First-principles data

When MnGa2Br6Cl2 in C2/m is calculated with HSE06, the sizes of the largest moments within atomic spheres (Mn) is 4.56 μB.

We ran r2SCAN on La5PdSn2 in Pbam and found that its permittivity at 633 nm (ε1) is -0.13 and its permittivity at 633 nm (ε2) is 16.

We ran r2SCAN on Y2ScPd9 in P4/mmm and found that its mean interband ε2 from 800 to 2500 nm is 6.8.

We ran r2SCAN on orthorhombic NiSi in Pnma and found that its field gradient Vzz (Ni) is -1.23 ×10²¹ V/m², its field gradient's asymmetry (Ni) is 0.31, its quadrupole coupling size (Ni) is 4.81 MHz, its highest NQR line (Ni) is 2.44 MHz, its field gradient Vzz (Si) is 2.04 ×10²¹ V/m² and its field gradient's asymmetry (Si) is 0.88.

We ran r2SCAN on Pd4Cu3In2 in C2/m and found that its states at the Fermi level per eV per atom of its element (Pd 4d) is 0.22, its states at the Fermi level per eV per atom of its element (Cu 3d) is 0.11, its states at the Fermi level per eV per atom of its element (In 5s) is 0.10 and its states at the Fermi level per eV per atom of its element (In 5p) is 0.39.

When Ra(H2PO2)2 in Ccce is calculated with r2SCAN+rVV10 shifted to the HSE06 gap, the refractive index at 589 nm (along a) is 1.67, the refractive index at 589 nm (along b) is 1.65 and the refractive index at 589 nm (along c) is 1.66.

We ran r2SCAN+rVV10 on CsRbSiTeSeS in C2/m and found that its band centre from the valence band top (filled shells, Te 5s) is -9.75 eV, its electrons per atom (filled shells, Te 5p) is 4.8, its band centre from the valence band top (filled shells, Te 5p) is -0.96 eV, its electrons per atom (filled shells, Se 4p) is 4.9, its band centre from the valence band top (filled shells, Se 4p) is -1.56 eV and its electrons per atom (filled shells, S 3p) is 4.7.

When CoNi14Ru in Amm2 is calculated with r2SCAN, the mean Bader charge (Co) is 0.21 e, the mean Bader charge (Ni) is 0.00 e and the mean Bader charge (Ru) is -0.16 e.

When Pd8AlSb2 in C2/m is calculated with r2SCAN, the permittivity at 633 nm (ε1) is -5.6 and the permittivity at 633 nm (ε2) is 20.

We ran r2SCAN+rVV10 shifted to the HSE06 gap on C9H19O4PSi in P21 and found that its onset of direct absorption at 1 per μm is 6.22 eV, its calculated onset above band gap is 0.08 eV, its onset of direct absorption at 10 per μm is 6.57 eV, its direct absorption at 589 nm is 0.00 per μm and its efficiency of an ideal solar cell 0.5 μm thick by direct absorption is 0.0 %.

We ran HSE06 on Ag2Au5Ga in Pbam and found that its calculated band gap is 0.00 eV.

When Rh3Ga in Pmmn is calculated with r2SCAN, the reflectance (450 nm) is 61 %, the reflectance (550 nm) is 64 %, the reflectance (633 nm) is 67 % and the reflectance (650 nm) is 68 %.

When Y5CuGa4 in P4/mmm is calculated with r2SCAN, the resistivity times mean free path along worst axis is 40.3 ×10⁻¹⁶ Ω m².

When C12H15NO5 in P21 is calculated with r2SCAN+rVV10, the mean Bader basin volume (C) is 8.0 Å³, the mean Bader basin volume (H) is 5.8 Å³, the mean Bader basin volume (O) is 15.5 Å³ and the mean Bader basin volume (N) is 10.8 Å³.

We ran r2SCAN on YbCr2Al20 in Fd-3m and found that its reflectance (450 nm) is 65 %, its reflectance (550 nm) is 70 %, its reflectance (633 nm) is 70 % and its reflectance (650 nm) is 70 %.

When Ni4GeB in C2/c is calculated with r2SCAN, the electrons per atom (filled shells, B 2p) is 2.7 and the band centre from the Fermi level (filled shells, B 2p) is -5.49 eV.

When D022-MgAl3 is calculated with r2SCAN, the mean Bader charge (Mg) is 1.55 e and the mean Bader charge (Al) is -0.52 e.

We ran r2SCAN on RbAl(SeO3)(SeO4) in R-3m and found that its hole mass (in the ab plane) is 1.4 m_e.

We ran r2SCAN on CuAu4 in C2/m and found that its electrons per atom (filled shells, Cu 3d) is 9.8, its band centre from the Fermi level (filled shells, Cu 3d) is -2.46 eV, its electrons per atom (filled shells, Au 5d) is 9.8 and its band centre from the Fermi level (filled shells, Au 5d) is -4.40 eV.

We ran r2SCAN shifted to the HSE06 gap on KNa4Cl5 in R-3m and found that its refractive index at long wavelengths is 1.58, its electronic permittivity is 2.48, its refractive index at 589 nm is 1.59, its birefringence at long wavelengths is 0.002, its birefringence at 589 nm is 0.002 and its Abbe number is 49.

We ran r2SCAN on ScHfRhPd in F-43m and found that its nearest neighbours (Hf–Rh) is 2.83 Å and its nearest neighbours (Sc–Pd) is 2.83 Å.

When ordered W0.25Mo0.75Te0.5Se1.5 in P3m1 is calculated with r2SCAN+rVV10, the distance to the next valence band is 1.09 eV.

When InSn2I5 in I4/mcm is calculated with r2SCAN+rVV10, the electron effective mass is 0.33 m_e.

We ran r2SCAN on Sc4P3Te in P63/mmc (remark: metallic, and in good metals electrons carry most of the heat) and found that its bulk over shear modulus is 1.45, its longitudinal sound speed is 6.60 km/s, its transverse sound speed is 3.96 km/s, its mean sound speed is 4.38 km/s, its Debye temperature is 478 K and its minimum lattice thermal conductivity is 1.1 W/(m K).